DFT results

gas-phase ligand exchange between Zr(CH3)3Cl and Al(CH3)3 to form Zr(CH3)4 and Al(CH3)2Cl by ωB97X-D3(BJ) => new Zr–C bond length in the first product 2.22 angstrom, Mayer bond order (MBO) of the newly formed Zr–C bond in the first product 1.00, Hirshfeld partial charge on the Zr atom of the first product 0.77 e, Al-Cl distance (new bond, second product) 2.11 angstrom, Mayer bond order between the newly bonded Al and Cl atoms in the second product 1.14, Hirshfeld charge on Al in the second product 0.58 e